Q: What does transition-state theory on r²SCAN+rVV10 give for the reaction Si-H* + ZrCp(NMe2)3 → Si-Zr(C5H5)(NMe2)2* + HNMe2 (ligand exchange on a hydrogen-ended surface) on Si(100)-(2×1), with one H on each dimer atom (1.18 nm² cell) (remark: not checked against measurements; a lower path may exist)?
A: The log10 of the rate constant of crossing the barrier in s⁻¹ (from the adsorbed state, 100 °C) is 5.4, the log10 of the rate constant of crossing the barrier in s⁻¹ (from the adsorbed state, 200 °C) is 6.9, the log10 of the rate constant of crossing the barrier in s⁻¹ (from the adsorbed state, 300 °C) is 7.8 and the log10 of the rate constant of crossing the barrier in s⁻¹ (from the adsorbed state, 400 °C) is 8.5.